Computed values

According to r2SCAN, Ca on Hf's site next to Sn on Hf's site in monoclinic HfO2 (P21/c) (charge -2) (remark: such values missed their lab check) has a defect-induced change in the 1s binding energy of one oxygen atom 4.3 Å from the center of the defect (initial-state model, relative to the perfect crystal) of -0.82 eV.
According to r2SCAN, the carbon-tungsten pair (C(O)–W(Hf)) in ordered Hf0.5Zr0.5O2 (Pc) (ferroelectric orthorhombic phase with alternating (001) planes of Hf and Zr, q = -2, at the O site neighboring 2 Hf at 2.13–2.25 Å and 2 Zr at 2.13–2.26 Å) (remark: such values missed their lab check) has an initial-state O 1s core-level binding-energy shift relative to the perfect crystal (single atom 2.2 Å from the defect center, lower value of the 2 inequivalent sites at that distance) of -0.08 eV, an initial-state ΔEB(O 1s) w.r.t. perfect crystal (one atom at r = 2.2 Å from defect center, higher-valued of 2 site types at this r) of 0.04 eV, a defect-induced change in the 1s binding energy of one oxygen atom 2.6 Å from the center of the defect (initial-state model, relative to the perfect crystal) of -0.36 eV, a defect-induced change in the 1s binding energy of one oxygen atom 2.7 Å from the center of the defect (initial-state model, relative to the perfect crystal) of -0.13 eV, a defect-induced change in the 1s binding energy of one oxygen atom 2.8 Å from the center of the defect (initial-state model, relative to the perfect crystal) of -0.83 eV and a defect-induced change in the 1s binding energy of one oxygen atom 3.0 Å from the center of the defect (initial-state model, relative to the perfect crystal) of -0.04 eV.
At the r2SCAN level, Y on Zr's site next to interstitial F in monoclinic ZrO2 (P21/c) (charge -2) (remark: such values missed their lab check) shows an initial-state O 1s core-level binding-energy shift relative to the perfect crystal (single atom 2.0 Å from the defect center, lower value of the 2 inequivalent sites at that distance) of -0.93 eV, an initial-state ΔEB(O 1s) w.r.t. perfect crystal (one atom at r = 2.0 Å from defect center, higher-valued of 2 site types at this r) of -0.78 eV, a defect-induced change in the 1s binding energy of one oxygen atom 2.5 Å from the center of the defect (initial-state model, relative to the perfect crystal) of -0.48 eV, a defect-induced change in the 1s binding energy of one oxygen atom 2.7 Å from the center of the defect (initial-state model, relative to the perfect crystal) of -0.53 eV, an initial-state ΔBE(O 1s) w.r.t. perfect crystal (one atom at r = 3.0 Å from defect center, 3rd highest value of 3 site types at this r) of -0.54 eV and an initial-state O 1s core-level shift (ΔBE) from pristine bulk for one atom in the shell 3.0 Å from the defect center, ranked 2nd of the shell's 3 site classes by decreasing value of -0.47 eV.
At the r2SCAN level, the hafnium-potassium pair (Hf(Si)–K(i)) in α-quartz SiO2 (q = +1) (remark: such values missed their lab check) shows a defect-induced change in the 1s binding energy of one oxygen atom 4.4 Å from the center of the defect (initial-state model, relative to the perfect crystal) of 1.14 eV and a defect-induced change in the 1s binding energy of one oxygen atom 5.0 Å from the center of the defect (initial-state model, relative to the perfect crystal) of 0.92 eV.